NaLiV₂O₆ in C2/c by r²SCAN -> wave-like tunneling fraction of the lattice thermal conductivity at 300 K from the Boltzmann transport equation with r2SCAN 17 %, max-to-min anisotropy ratio of the phonon thermal conductivity at 300 K from r²SCAN BTE calculations 2.19, lowest principal lattice thermal conductivity at 300 K from the phonon Boltzmann equation with r2SCAN force constants 1.74 W/mK, r2SCAN BTE mode-averaged phonon linewidth normalized by frequency at 300 K 3.5 %, lattice thermal conductivity along the most conductive direction at 300 K (BTE, r2SCAN) 3.81 W/mK, κ-weighted median phonon MFP (r2SCAN, BTE, 300 K) 6.4 nm
PrAcO₂Te in Pmmn by Boltzmann equation in r2SCAN -> wave-like tunneling fraction of the lattice thermal conductivity at 300 K from the Boltzmann transport equation with r2SCAN 3 %, isotropic average of the lattice thermal conductivity tensor at 300 K (Boltzmann transport, r2SCAN meta-GGA) 5.54 W/mK, lattice thermal conductivity anisotropy κ_max/κ_min at 300 K (r2SCAN) 3.7, r2SCAN phonon thermal conductivity κph in the direction of poorest heat conduction at 300 K 2.33 W/mK, mean phonon Γ/ω (r2SCAN, 300 K) 1.3 %
BaCeN₂ in P6₃/mmc by r²SCAN -> wave-like tunneling fraction of the lattice thermal conductivity at 300 K from the Boltzmann transport equation with r2SCAN 11 %, lattice thermal conductivity anisotropy κ_max/κ_min at 300 K (r2SCAN) 1.1, r2SCAN phonon thermal conductivity κph in the direction of poorest heat conduction at 300 K 2.90 W/mK, mean phonon Γ/ω (r2SCAN, 300 K) 5.5 %, lattice thermal conductivity along the most conductive direction at 300 K (BTE, r2SCAN) 3.12 W/mK, κ-weighted median phonon MFP (r2SCAN, BTE, 300 K) 7.0 nm
karrooite (MgTi2O5) in Cmcm by Boltzmann equation in r2SCAN -> wave-like tunneling fraction of the lattice thermal conductivity at 300 K from the Boltzmann transport equation with r2SCAN 7 %, Tr(κL)/3 (r2SCAN, T = 300 K) 10.0 W/mK, max-to-min anisotropy ratio of the phonon thermal conductivity at 300 K from r²SCAN BTE calculations 1.18, lowest principal lattice thermal conductivity at 300 K from the phonon Boltzmann equation with r2SCAN force constants 9.27 W/mK, r2SCAN BTE mode-averaged phonon linewidth normalized by frequency at 300 K 2.9 %
LuSc(BO₃)₂ in R-3 by Boltzmann equation in r2SCAN -> wave-like tunneling fraction of the lattice thermal conductivity at 300 K from the Boltzmann transport equation with r2SCAN 3 %, isotropic average of the lattice thermal conductivity tensor at 300 K (Boltzmann transport, r2SCAN meta-GGA) 9.39 W/mK, max-to-min anisotropy ratio of the phonon thermal conductivity at 300 K from r²SCAN BTE calculations 1.20, lowest principal lattice thermal conductivity at 300 K from the phonon Boltzmann equation with r2SCAN force constants 8.29 W/mK, r2SCAN BTE mode-averaged phonon linewidth normalized by frequency at 300 K 1.5 %, r2SCAN lattice thermal conductivity at 300 K for a grain size of 20 nm 3.5 W/mK
CaTaO₂N in Pmc2₁ by Boltzmann equation in r2SCAN -> wave-like tunneling fraction of the lattice thermal conductivity at 300 K from the Boltzmann transport equation with r2SCAN 16 %, isotropic average of the lattice thermal conductivity tensor at 300 K (Boltzmann transport, r2SCAN meta-GGA) 3.91 W/mK, max-to-min anisotropy ratio of the phonon thermal conductivity at 300 K from r²SCAN BTE calculations 1.26, lowest principal lattice thermal conductivity at 300 K from the phonon Boltzmann equation with r2SCAN force constants 3.35 W/mK, r2SCAN BTE mode-averaged phonon linewidth normalized by frequency at 300 K 2.5 %, r2SCAN lattice thermal conductivity at 300 K for a grain size of 20 nm 2.3 W/mK
double perovskite Sr₂CaUO₆ by Boltzmann equation in r2SCAN -> wave-like tunneling fraction of the lattice thermal conductivity at 300 K from the Boltzmann transport equation with r2SCAN 12 %, isotropic average of the lattice thermal conductivity tensor at 300 K (Boltzmann transport, r2SCAN meta-GGA) 2.98 W/mK
NaInS2 in R-3m by Boltzmann equation in r2SCAN -> wave-like tunneling fraction of the lattice thermal conductivity at 300 K from the Boltzmann transport equation with r2SCAN 6 %, Tr(κL)/3 (r2SCAN, T = 300 K) 2.87 W/mK, max-to-min anisotropy ratio of the phonon thermal conductivity at 300 K from r²SCAN BTE calculations 1.80, lowest principal lattice thermal conductivity at 300 K from the phonon Boltzmann equation with r2SCAN force constants 1.87 W/mK, r2SCAN BTE mode-averaged phonon linewidth normalized by frequency at 300 K 3.7 %
YCuS₂ in Pnma by Boltzmann equation in r2SCAN -> wave-like tunneling fraction of the lattice thermal conductivity at 300 K from the Boltzmann transport equation with r2SCAN 13 %, isotropic average of the lattice thermal conductivity tensor at 300 K (Boltzmann transport, r2SCAN meta-GGA) 1.71 W/mK
CaAlO(BO3) in Ccc2 by Boltzmann equation in r2SCAN -> wave-like tunneling fraction of the lattice thermal conductivity at 300 K from the Boltzmann transport equation with r2SCAN 13 %, isotropic average of the lattice thermal conductivity tensor at 300 K (Boltzmann transport, r2SCAN meta-GGA) 3.77 W/mK, lattice thermal conductivity anisotropy κ_max/κ_min at 300 K (r2SCAN) 1.6, r2SCAN phonon thermal conductivity κph in the direction of poorest heat conduction at 300 K 2.85 W/mK, mean phonon Γ/ω (r2SCAN, 300 K) 2.1 %